DFT results

Crystal	Space group	Case	Theory	Theoretical VBM–CBM gap [eV]
AlInGa2O6	P-3m1	(10-10) biaxial strain, ε = +1.5%	GW (G0W0@PBE)	3.36